Calculated properties

Formula; Space group; System; Theory; CBM depth below vacuum [eV]
silver nickel oxide; C2/m; (100) facet, d_slab = 5.2 Å; DFT (PBEsol); 5.22